formula	case	method	remark	zero-point energy [eV]
gaseous ZnEt(tBu)⁻	doublet, anion of: (tert-butyl)(ethyl)zinc	ωB97X-D3(BJ)	the ion is at best metastable	4.973